Calculated properties

At the r2SCAN on HSE06 geometries level, Mo_{i} in monoclinic hafnium(IV) oxide (charge +1, spin 1/2, about C1 symmetry, nucleus: O with 4 Hf at 2.14 to 2.36 Å, 2.82 Å from the atom with the most spin) shows an eQV_zz/h at the ¹⁷O nucleus of 0.65 MHz and a site spin magnetisation (Voronoi-cell integration) of 0.049 electrons. According to r2SCAN on HSE06 geometries, the C_{O}–Mg_{Si} pair in α-quartz silicon(IV) oxide (P3221, No. 154) (charge -1, spin 1/2, about C1 symmetry, nucleus: O with 1 C at 1.40 Å and 1 Si at 1.60 Å, 1.4 Å from the atom with the most spin) has an eQV_zz/h at the ¹⁷O nucleus of -9.47 MHz and a site spin magnetisation (Voronoi-cell integration) of 0.098 electrons. At the r2SCAN on HSE06 geometries level, Ga_{Al} in sapphire (aluminum(III) oxide) (charge -1, spin 1/2, about C3 symmetry, nucleus: O with 3 Al at 1.81 to 1.92 Å, 2.26 Å from the atom with the most spin, mean of 3 alike) (remark: this charge is never the stable one) shows an eQV_zz/h at the ¹⁷O nucleus of 2.24 MHz and a site spin magnetisation (Voronoi-cell integration) of 0.038 electrons.